| Crystal | Symmetry | System | Functional | Result |
|---|---|---|---|---|
| In2Ga5Sb7 | P1 | Al substituting for In, 1 in 4 | GGA-PBEsol | lattice parameter a 6.204 Å; b lattice parameter 7.596 Å; c 9.801 Å; doped-site bond distance d_avg, averaged over the 4 nearest neighbours 2.681 Å; change in cell volume per atom -1.307 % |
| InGa4BP6 | P3m1 | - | r²SCAN | lattice parameter a 3.809 Å; c 18.82 Å |
| monoclinic Mo5Ge3 | C2/c, monoclinic | substitutional Bi impurity at the Ge site (Bi_Ge) (next to 10 Mo), 1 in 12 | r²SCAN | lattice parameter a 11.10 Å; b lattice parameter 9.923 Å; c 4.989 Å; doped-site bond distance d_avg, averaged over the 10 nearest neighbours 2.830 Å; change in cell volume per atom 2.116 % |
| rutile (TiO2) | - | substitutional Br impurity at the O site (Br_O), 12.5% Br | r²SCAN | lattice parameter a 4.933 Å; c 2.966 Å; doped-site bond distance d_avg, averaged over the 3 nearest neighbours 2.504 Å; change in cell volume per atom 14.24 % |
| trigonal RaCa2Sb2 | P-3m1, trigonal | substitutional S impurity at the Sb site (S_Sb), 1 in 12 | r²SCAN | lattice parameter a 5.173 Å; c 8.592 Å; doped-site bond distance d_avg, averaged over the 4 nearest neighbours 2.904 Å; change in cell volume per atom -1.952 % |
| chalcopyrite ZnGeAs2 | - | substitutional Ni impurity at the Zn site (Ni_Zn), 10% Ni | r²SCAN | lattice parameter a 5.667 Å; c 11.13 Å; doped-site bond distance d_avg, averaged over the 4 nearest neighbours 2.309 Å; change in cell volume per atom -0.837 % |
| tetragonal ZrMnFeP2 | I-4m2, tetragonal | substitutional Ti impurity at the Zr site (Ti_Zr), 1 in 5 | r²SCAN | lattice parameter a 3.767 Å; c 8.978 Å; doped-site bond distance d_avg, averaged over the 16 nearest neighbours 2.906 Å; change in cell volume per atom -0.993 % |
| monoclinic Nb2MoAl9 | C2/m, monoclinic | - | r²SCAN | lattice parameter a 9.284 Å; b lattice parameter 3.872 Å; c 11.32 Å |
| hexagonal Ca2AgAuAs2 | P-6m2, hexagonal | - | r²SCAN | lattice parameter a 4.432 Å; c 7.884 Å; density 6.620 g/cm3; ⟨dNN⟩ 2.782 Å; min. internuclear distance 2.559 Å |
| tetragonal MgPt8 | I4/mmm, tetragonal | substitutional Ag impurity at the Pt site (Ag_Pt) (next to 1 Mg and 11 Pt), 1 in 24 | r²SCAN | lattice parameter a 8.341 Å; c 3.955 Å; doped-site bond distance d_avg, averaged over the 12 nearest neighbours 2.800 Å; change in cell volume per atom 0.466 % |
| monoclinic Sc2In3AlN6 | P2/m, monoclinic | substitutional Pb impurity at the In site (Pb_In) (site 1 of 2), 1 in 6 | r²SCAN | lattice parameter a 5.597 Å; b lattice parameter 3.224 Å; c 7.891 Å; doped-site bond distance d_avg, averaged over the 6 nearest neighbours 2.418 Å; change in cell volume per atom 2.503 % |
| trigonal In4Ga4S3Se5 | P3m1, trigonal | - | rVV10 | lattice parameter a 3.908 Å; c 32.40 Å |
| SrTiN2 | - | film with its surfaces parallel to the (100) planes, about 10 Å thick | GGA-PBEsol | lattice parameter a 3.855 Å; b lattice parameter 7.646 Å; ⟨dNN⟩ 2.041 Å; height difference Δz between the highest and lowest atoms 7.817 Å |
| hexagonal TiCrAs | P-62m, hexagonal | - | GGA-PBEsol | lattice parameter a 6.554 Å; c 3.292 Å |
| Fr3Cu3As2 | R-3m | Sn substituting for As, 1 in 8 | r²SCAN | lattice parameter a 6.521 Å; c 21.37 Å; doped-site bond distance d_avg, averaged over the 3 nearest neighbours 2.534 Å; change in cell volume per atom 1.958 % |
| zinc-blende BP | F-43m | Cu substituting for B, 6.25% Cu | r²SCAN | lattice parameter a 4.571 Å; doped-site bond distance d_avg, averaged over the 4 nearest neighbours 2.150 Å; change in cell volume per atom 2.636 % |
| trigonal Mg3Nb6O11 | P-3m1, trigonal | substitutional Cr impurity at the Mg site (Cr_Mg) (6-fold site), 1 in 6 | r²SCAN | lattice parameter a 6.054 Å; c 7.436 Å; doped-site bond distance d_avg, averaged over the 6 nearest neighbours 2.013 Å; change in cell volume per atom -0.260 % |
| TaMoS3Te | P2/m | - | r²SCAN+D3(BJ) | lattice parameter a 5.794 Å; b lattice parameter 3.217 Å; c 13.07 Å |
| Ni3In | P63/mmc | Pt substituting for Ni, 1 in 18 | r²SCAN | lattice parameter a 5.323 Å; c 4.212 Å; doped-site bond distance d_avg, averaged over the 12 nearest neighbours 2.663 Å; change in cell volume per atom 1.935 % |
| monoclinic Y2VO5 | C2/c, monoclinic | substitutional P impurity at the vanadium site (P_V), 1 in 4 | r²SCAN | lattice parameter a 15.01 Å; b lattice parameter 6.762 Å; c 10.34 Å; doped-site bond distance d_avg, averaged over the 4 nearest neighbours 1.545 Å; change in cell volume per atom -1.060 % |
| rhombohedral CdAlSbTe | R3m, rhombohedral | substitutional As impurity at the Te site (As_Te), 1 in 7 | r²SCAN | lattice parameter a 4.441 Å; c 22.11 Å; doped-site bond distance d_avg, averaged over the 4 nearest neighbours 2.542 Å; change in cell volume per atom -1.609 % |
| hexagonal Mn | P63/mmc, hexagonal | - | r²SCAN | lattice parameter a 2.460 Å; c 11.94 Å |
| β-ZnP2 | - | substitutional B impurity at the P site (B_P) (site 4 of 4), 1 in 16 | r²SCAN | lattice parameter a 8.849 Å; b lattice parameter 7.233 Å; c 7.328 Å; doped-site bond distance d_avg, averaged over the 4 nearest neighbours 2.097 Å; change in cell volume per atom -2.622 % |
| CsGdS2 | P63/mmc | P substituting for S, 1 in 16 | GGA-PBEsol | lattice parameter a 4.075 Å; c 15.89 Å; change in cell volume per atom 0.262 % |